Calculated properties

According to DFT (LDA), CaSb2Sr2 [P-3m1] (remark: doubtful: the gap is so narrow that the bands may be inverted) has a me* of 0.38 m_0.

According to DFT-PBEsol, Hf2N2S [I4/mmm] (remark: doubtful) has a me* of 0.31 m_0.

According to DFT (r2SCAN), PdGa2F6 [Fm-3m] has a me* of 1.53 m_0.

At the hybrid DFT (HSE06) level, ordered Mg0.5Cd0.25Zn0.25Se [Pmm2] shows a me* of 0.17 m_0.

According to DFT (r2SCAN), Cd2O4Zr [Imma] has a me* of 0.33 m_0.

At the DFT-PBEsol level, BaCdSe2 [P6_3/mmc] shows a me* of 0.14 m_0.

According to r2SCAN-L, Na3BiS4 [I-43m] has a me* of 0.67 m_0.

At the DFT (r2SCAN) level, As2Br3SbSr6 [C2/m] (remark: doubtful) shows a me* of 0.29 m_0.